optB88-vdW//r2SCAN+rVV10 run on bare Co(0001), reaction Ru(EtCp)2 → C14H17Ru* + H* (by C-H scission; Ru(EtCp)2 = bis(ethylcyclopentadienyl)ruthenium) at a full inhibitor layer of acetylacetone (enol) (bound by Hacac → C5H7O2* + ½ H2; 2.7 per nm²), less one molecule per cell,, 1.47 nm² cell (remark: not checked against measurements; an unconfirmed saddle; the inhibitors move aside, over an unknown barrier) finished: TS energy relative to separated reactants = -0.40 eV, barrier height measured from the adsorbed state = 0.75 eV, ΔETS, inhibited minus uninhibited surface, each at its best site = 0.05 eV
harmonic transition-state theory on r2SCAN+rVV10//rev-vdW-DF2 run on surface reaction Rh(PF3)3_ads → Rh(PF3)2_ads + PF3_ads over Rh(111) (remark: the same calculation in rev-vdW-DF2 missed its lab check on barriers; a bond is so stretched that an adsorbate may be little more than its pieces; the path may not begin at the reactant's pose; no saddle, as the path falls straight to the products; the slab's lower magnetic state isn't used) finished: log10(kf/s⁻¹) at 200 °C = 11.0, log10(kf/s⁻¹) at 300 °C = 11.3, log10(kf/s⁻¹) at 400 °C = 11.5
HSE06 ΔSCF on r2SCAN geometries run on amorphous In-Ga-Zn oxide (In:Ga:Zn = 10:1:1), In atom (with a share of the trapped electrons; neighbours O at 2.13, 2.13 and 2.14 Å; nearest metal Zn at 2.92 Å; 2.63 Å from the defect) at an O vacancy holding one H (charge -1; as H on metal; the missing O was bonded to 4 In; nearest metals In at 2.2 Å, In at 2.4 Å, In at 2.5 Å, In at 2.6 Å and In at 2.6 Å) (remark: not checked against measurements; a learned potential made the glass; it may ionize in a larger cell; metals trap two of the electrons, and in HSE06 such forms are almost never as stable as charge +1; without the cell's charged background, about 0.2 eV higher per unit of positive charge) finished: EB(In 3d) − ⟨EB(In 3d, defect-free film)⟩ = -0.18 eV
r2SCAN+rVV10 run on thiophene adsorbed on bare Cu(111), not dissociated, surface concentration 1.14E14 cm-2 finished: shortest bond length between an S atom of the adsorbate and an Cu atom of the surface = 2.42 Å, maximum change in S–C bond length upon adsorption = 0.022 Å